Ag$_{2}$BaSrSb$_{2}$ [P-4m2] by SevenNet-l3i5 (machine-learned potential) => atomic volume 34.2 Å^3/atom
LaLuSe$_{2}$F$_{2}$ [Amm2] by PBEsol => atomic volume 23.1 Å^3/atom
CoAlSi [P2$_{1}$/m], at 6 GPa by LDA => atomic volume 12.5 Å^3/atom
WMo$_{2}$ [Fmmm] by PET-OMAD-S (machine-learned potential) => atomic volume 15.5 Å^3/atom